When O3Y4 (No. 139) is calculated with OFR2, the computed E_gap is 0.00 eV.